Crystal & Space group & System & Method & Vacuum work function [eV] \\
\hline
Y3Ge7(110) slab & #65 & terminated by half a layer of Ge, with Ge and Ge beneath & DFT-r2SCAN & 4.16 \\
BaPt4As6 & C2/c & (110) surface, ending in half a plane of Pt over Pt & DFT-r2SCAN & 4.92 \\
WNi4P16(100) slab & #15 & P-terminated, with P and 2 Ni beneath & DFT-r2SCAN & 5.32 \\
YPd2Bi(110) slab & #225 & YPd2Bi-terminated, with YPd2Bi beneath & DFT-r2SCAN & 3.74 \\
DyAuAl(001) slab & #62 & Dy-terminated, with Au beneath & DFT-r2SCAN & 3.33 \\
SrMgSi2(100) slab & #62 & Si-terminated, with Sr beneath & DFT-r2SCAN & 3.94 \\
Ti2Se3 & R-3 & (0001) surface, ending in 3 Se over 3 Ti & DFT-r2SCAN & 5.31 \\
NiBi2(20-1) slab & #12 & terminated by half a layer of Bi, with Bi beneath & DFT-r2SCAN & 3.96 \\